Calculated properties

When Cs4ZnCdSb2H2 [Pm] is calculated with hybrid DFT (HSE06) (remark: doubtful: it includes the strain energy of another functional's geometry), the excess enthalpy over a mechanical mixture of P21/m Cs2CdSbH and P21/m Cs2ZnSbH is 3.777 meV per atom.